r2SCAN+rVV10 predicts that AlEt3 adsorbed on bare amorphous InGaZnO4 (intact molecule, surface coverage 0.86 nm^-2) (remark: one small patch, and a learned potential made the glass; at best metastable, as a reacted form is lower in r2SCAN+rVV10) has a minimum C-Zn distance between adsorbate C and surface Zn of 2.09 Å, a minimum Al-O distance between adsorbate Al and surface O of 1.82 Å, a largest adsorption-induced change in Al-C bond length of 0.312 Å and a largest adsorption-induced change in C-H bond length of 0.014 Å.